First-principles data

Within MACE-MPA-0 (machine-learned potential), MgAl4 (I4/m) is found to have a G_VRH of 25.88 GPa, a Young's modulus (Voigt–Reuss–Hill average) of 69.36 GPa, a C11 of 104.1 GPa, a C12 of 52.69 GPa, a C13 of 58.55 GPa and a C33 of 102.6 GPa.
Rb2PdF3Br (Amm2, no. 38) (same cell size and shape as K2PdF3Br) was studied in r²SCAN, where its calculated lowest direct bandgap equals 1.447 eV.
Within PET-OMat-S (machine-learned potential), ε1-Cu3Ge (Pmmn, no. 59) (-1.5% biaxial strain parallel to (001)) is found to have an E_strained − E_unstrained of 3.158 meV per atom and a mean biaxial stress (tension positive) of -2.740 GPa.
Within GGA-PBEsol, TaNbAs2 (Imm2, no. 44) is found to have an E_f of -0.68 eV per atom.